encounter complex for gas-phase conversion of TaH2Br3 and BH3 into TaH3Br2 and BH2Br by ligand exchange, calculated as a singlet
functional: ωB97X-D3(BJ)
entropy change from the isolated reactants at 298 K and 1 bar: -150.3 J/(mol K)
Ta···B separation in the additional bonding contact between the reactants: 2.18 Å
Ta–B Mayer BO (additional inter-reactant bond): 0.61
Ta···H separation in the additional bonding contact between the reactants: 2.02 Å
Ta–H Mayer BO (additional inter-reactant bond): 0.30
H···B separation in the additional bonding contact between the reactants: 1.26 Å

β-Ga2O3 [C2/m], C-S pair (C_O–S_O), charge +1, spin 1/2, on the O site with 3 Ga at a mean 1.91 Å and the O site with 3 Ga at a mean 1.91 Å, about C1 symmetry, nucleus: Ga with 5 O at 1.92 to 2.02 Å, 2.64 Å from the atom with the most spin
functional: DD-PBE0 on HSE06 geometries
remark: this charge is never the stable one
⁶⁹Ga quadrupolar coupling constant CQ: 33.0 MHz
spin-up minus spin-down electron count in the atom's Voronoi cell: 0.028 electrons

amorphous InGaO_x (In/Ga = 1/2), mean spectrum of 8 random O atoms, undefected host, quenched structure no. 3, broadening width 1 eV, energies corrected to reproduce the experimental peak in ZnO
functional: LAK with a full core hole on r2SCAN geometries
remark: such values missed their lab check; a learned potential made the glass
leading-edge position of the O K-edge XAS at σ_abs = 0.25 Mb: 531.90 eV
O K-edge XAS centroid (528–548 eV): 538.62 eV
O K-edge XANES peak energy (peak 1 of 2): 534.5 eV
O K-edge absorption peak energy (2nd of 2 peaks): 537.4 eV

a shorted capacitor of wurtzite Al0.67Sc0.33N (0001) on Pt(111) and under W-ended WN(0001), 8 cation planes thick, ordered alloy with zigzag chains of the rarer cation, fcc Pt and NiAs-type WN strained to fit the film, abrupt single-domain model
functional: LDA on r2SCAN+rVV10 geometries
remark: not checked against measurements
difference in electron barrier height averaged over both contacts (upward minus downward polarisation): 0.12 eV
energy difference between polarization states (up minus down): 2.13 J/m2

wet-etch step in which HF and H3O⁺ in water jointly break the Y-O bond of the Y2O3 cluster model Y(OH)2(H2O)-OY(OH)2(H2O), 3 additional explicit water molecules, 1 M preassociated etchant, incoming ligand binds to the metal first
functional: r2SCAN-D4/SMD//B3LYP-D4
remark: this method missed its lab check; includes the metal's uptake of water; the metal may hold too few waters; forms with a further bridge, which can be much lower, were left out
G_rel of the intermediate after coordination of a new non-water ligand to the metal and before bond cleavage (25 °C, reference: separated reactants): -207.9 kJ mol⁻¹
Gibbs energy at 25 °C of the second transition state, where the yttrium–oxygen bond breaks, referenced to infinitely separated reactants: -169.8 kJ mol⁻¹
G_rel of the product complex (25 °C, reference: infinitely separated reactants): -187.5 kJ mol⁻¹

non-crystalline In–Ga–Zn oxide with [In]:[Ga]:[Zn] = 4:1:1, In atom (bonded to 6 O at 2.10 to 2.21 Å), undefected host, quenched structure no. 7
functional: HSE06 on r2SCAN geometries
remark: such values missed their lab check, which had only other elements; a learned potential made the glass
¹¹⁵In quadrupolar coupling constant C_Q: -108 MHz

wurtzite GaN [P63mc], Ca-vacancy pair (Ca_Ga–v_N), most favourable atomic arrangement for each defect charge
functional: r²SCAN
remark: not checked against measurements
charge-state transition level (1+/2+) referenced to the VBM: 0.24 eV
linear pressure coefficient of ε(+2/+1) − E_VBM: -23 meV/GPa
rate of change with pressure of EC − ET for the (+2/+1) level: 59 meV/GPa

the reaction Ir(hfac)(CO)2* → Ir(CF3C(O)CC(CF3)O)(CO)2* + H* on Ir(211) precovered with 5.5 CH3 per nm², 1.82 nm² cell, hfac: hexafluoroacetylacetonate
functional: harmonic transition-state theory on r2SCAN+rVV10//rev-vdW-DF2
remark: the same calculation in rev-vdW-DF2 missed its lab check on clean surfaces' barriers; may be too fast, as any rise to the separated fragments isn't counted
log10(k1/s⁻¹), forward step, T = 200 °C: 5.2
log10(k1/s⁻¹), forward step, T = 300 °C: 6.6
log10(k1/s⁻¹), forward step, T = 400 °C: 7.7
base-10 logarithm of the reaction probability per incident gas molecule at 300 °C, if not blocked by the layer: 0.0